Simulation summary

## YLu<sub>5</sub>Al<sub>2</sub>N<sub>2</sub> [I4/mmm]
r²SCAN results
optical reflectance for 589 nm light: 53.69 %
index of refraction at 589 nm: 3.863
optical constant k at λ = 589 nm: 3.118
index of refraction at 193 nm: 1.275
optical constant k at λ = 193 nm: 1.585

## HfScAs [Pmm2]
PBEsol results
optical reflectance for 589 nm light: 46.56 %
index of refraction at 589 nm: 3.061
index of refraction at 193 nm: 1.786
optical constant k at λ = 193 nm: 2.452

## Mg<sub>2</sub>NbAs<sub>3</sub> [Cmc2<sub>1</sub>]
r²SCAN results
optical reflectance for 589 nm light: 44.88 %
index of refraction at 589 nm: 3.121
optical constant k at λ = 589 nm: 2.381
index of refraction at 193 nm: 1.651
optical constant k at λ = 193 nm: 2.169

## W<sub>2</sub>CoPt<sub>5</sub> [Amm2]
PBEsol results
optical reflectance for 589 nm light: 61.24 %
index of refraction at 589 nm: 4.337
optical constant k at λ = 589 nm: 4.034
index of refraction at 193 nm: 1.399
optical constant k at λ = 193 nm: 2.145

## Ba4SnS5 [I4/m]
SCAN results
remark: doubtful
optical reflectance for 589 nm light: 16.19 %
optical constant k at λ = 589 nm: 0.803

## copper(II) chromate [Cmcm]
r²SCAN results
optical reflectance for 589 nm light: 27.11 %
index of refraction at 589 nm: 2.800
optical constant k at λ = 589 nm: 0.963
index of refraction at 193 nm: 1.188
optical constant k at λ = 193 nm: 1.649

## BaSrSn<sub>3</sub>O<sub>8</sub> [Cm]
HSE06+BSE results
optical reflectance for 589 nm light: 10.59 %
index of refraction at 589 nm: 1.965

## Ga<sub>5</sub>N<sub>3</sub>Se<sub>2</sub>S [Pmm2]
OFR2 results
optical reflectance for 589 nm light: 25.64 %
index of refraction at 589 nm: 3.013
optical constant k at λ = 589 nm: 0.323
index of refraction at 193 nm: 2.259
optical constant k at λ = 193 nm: 2.165

## Au<sub>5</sub>Sn [C2/m]
TPSS results
optical reflectance for 589 nm light: 74.64 %
optical constant k at λ = 589 nm: 4.216
index of refraction at 193 nm: 1.496
optical constant k at λ = 193 nm: 1.799

## SrAu3Ga [P4/nmm]
SCAN results
optical reflectance for 589 nm light: 58.64 %
index of refraction at 589 nm: 2.261
optical constant k at λ = 589 nm: 3.351
index of refraction at 193 nm: 1.273
optical constant k at λ = 193 nm: 1.430

## Zr3Fe2Cu [P4/mmm]
PBEsol results
optical reflectance for 589 nm light: 57.48 %
index of refraction at 589 nm: 3.541
optical constant k at λ = 589 nm: 3.562
index of refraction at 193 nm: 1.042
optical constant k at λ = 193 nm: 2.522

## TaAg [Pm-3m]
LDA results
optical reflectance for 589 nm light: 55.45 %
index of refraction at 589 nm: 2.244
optical constant k at λ = 589 nm: 3.102
index of refraction at 193 nm: 2.090
optical constant k at λ = 193 nm: 2.291

## Hf<sub>3</sub>ZrW<sub>2</sub>Si<sub>6</sub>C<sub>12</sub> [P31m]
r²SCAN results
optical reflectance for 589 nm light: 31.12 %
index of refraction at 589 nm: 3.091
optical constant k at λ = 589 nm: 1.102
index of refraction at 193 nm: 2.785
optical constant k at λ = 193 nm: 2.123

## SnPb<sub>5</sub>S<sub>3</sub>Se<sub>3</sub> [Cm]
PBEsol results
optical reflectance for 589 nm light: 55.71 %
index of refraction at 589 nm: 5.666
optical constant k at λ = 589 nm: 2.596
index of refraction at 193 nm: 1.024
optical constant k at λ = 193 nm: 1.439
onset of the high-absorption region (α ≥ 10/μm): 1.111 eV

## YCuMoWO<sub>8</sub> [P1]
r²SCAN results
remark: doubtful: two programs disagree under PBEsol
optical reflectance for 589 nm light: 19.82 %
optical constant k at λ = 589 nm: 0.948

## kesterite-type copper zinc germanium sulfide, substitutional In on the Cu site (site 1 of 2), 1 in 8
r²SCAN results
optical reflectance for 589 nm light: 24.78 %
index of refraction at 589 nm: 2.806
optical constant k at λ = 589 nm: 0.660
index of refraction at 193 nm: 2.616
optical constant k at λ = 193 nm: 1.723

## Cd<sub>2</sub>HgS<sub>3</sub> [Imm2]
HSE06 results
remark: doubtful: the k-mesh, or the interpolation on it, may be too coarse
optical reflectance for 589 nm light: 19.69 %
index of refraction at 589 nm: 2.555

## ScHf2B6 [P-31m], Zr substituting for Hf, 1 in 12
PBEsol results
optical reflectance for 589 nm light: 44.48 %
index of refraction at 589 nm: 3.983
optical constant k at λ = 589 nm: 1.965
index of refraction at 193 nm: 1.933
optical constant k at λ = 193 nm: 1.740

## LaCo2Pt2Si [Cmmm]
r²SCAN results
remark: doubtful
optical reflectance for 589 nm light: 60.86 %
index of refraction at 589 nm: 2.814
optical constant k at λ = 589 nm: 3.770
index of refraction at 193 nm: 1.632
optical constant k at λ = 193 nm: 1.637

## Rh4Cu3Ag2 [Imm2]
PBEsol results
optical reflectance for 589 nm light: 68.15 %
index of refraction at 589 nm: 2.755
optical constant k at λ = 589 nm: 4.528
index of refraction at 193 nm: 0.975
optical constant k at λ = 193 nm: 1.714

## diamond (carbon), Ni at a substitutional site, 1 in 54
TASK results
optical reflectance for 589 nm light: 16.87 %
index of refraction at 589 nm: 2.394
optical constant k at λ = 589 nm: 0.008
index of refraction at 193 nm: 2.753
optical constant k at λ = 193 nm: 0.202

## HfZrTi<sub>2</sub>Pd<sub>4</sub>Cu<sub>4</sub>Al<sub>4</sub> [I-42m]
r²SCAN results
optical reflectance for 589 nm light: 46.13 %
index of refraction at 589 nm: 2.922
optical constant k at λ = 589 nm: 2.513
index of refraction at 193 nm: 1.426
optical constant k at λ = 193 nm: 2.541

## BaSrIr<sub>2</sub>O<sub>6</sub> [P3m1]
r²SCAN results
optical reflectance for 589 nm light: 12.08 %
index of refraction at 589 nm: 2.064
optical constant k at λ = 589 nm: 0.052
index of refraction at 193 nm: 1.979

## SrIrO3 [P63mc]
r²SCAN results
optical reflectance for 589 nm light: 11.38 %
index of refraction at 589 nm: 2.017
optical constant k at λ = 589 nm: 0.055
index of refraction at 193 nm: 2.033
optical constant k at λ = 193 nm: 1.581

## WPt3 [P63/mmc]
r²SCAN results
optical reflectance for 589 nm light: 59.34 %
index of refraction at 589 nm: 4.195
optical constant k at λ = 589 nm: 3.779
index of refraction at 193 nm: 1.387
optical constant k at λ = 193 nm: 2.141

## MgIn<sub>4</sub>GaO<sub>8</sub> [R3m]
PBEsol results
optical reflectance for 589 nm light: 3.431 %
index of refraction at 589 nm: 1.375
optical constant k at λ = 589 nm: 0.235
index of refraction at 193 nm: 2.195
optical constant k at λ = 193 nm: 0.892

## Hf<sub>3</sub>Ru<sub>2</sub>NiGa<sub>2</sub>Al [Amm2]
PBEsol results
optical reflectance for 589 nm light: 50.93 %
index of refraction at 589 nm: 3.242
optical constant k at λ = 589 nm: 2.904
index of refraction at 193 nm: 1.227
optical constant k at λ = 193 nm: 2.299

## Ca₂LaRuO₆ [R3̄], iridium substitutional on ruthenium, 1 in every 4 substituted
MGGAC results
remark: doubtful
optical reflectance for 589 nm light: 18.20 %
index of refraction at 589 nm: 2.463
optical constant k at λ = 589 nm: 0.225
index of refraction at 193 nm: 2.162
optical constant k at λ = 193 nm: 0.967

## WPd<sub>4</sub> [I4/m]
PBEsol results
optical reflectance for 589 nm light: 66.95 %
optical constant k at λ = 589 nm: 4.950
index of refraction at 193 nm: 0.922
optical constant k at λ = 193 nm: 2.042

## 2H-SiC [P63mc], S substituting for C, 1 in 18
TPSS results
optical reflectance for 589 nm light: 11.27 %
index of refraction at 589 nm: 2.001
optical constant k at λ = 589 nm: 0.119
optical constant k at λ = 193 nm: 2.353

## CoCuC<sub>8</sub>N<sub>12</sub> [Cmmm]
rev-vdW-DF2 results
remark: not the ground state
optical reflectance for 589 nm light: 12.51 %
index of refraction at 589 nm: 2.091
optical constant k at λ = 589 nm: 0.073
index of refraction at 193 nm: 1.509
optical constant k at λ = 193 nm: 0.992